crystal	space group	case	method	remark	quadrupole coupling eQVzz/h of ¹¹⁵In [MHz]	net spin on the atom (in its Voronoi cell) [electrons]
bixbyite In2O3	Ia-3	vacancy of O, charge +1, spin 1/2, about C1 symmetry, nucleus: In with 6 O at 2.13 to 2.22 Å, 6.74 Å from the atom with the most spin	PBEsol on HSE06 geometries	probably depends on the cell's size	-115	0.008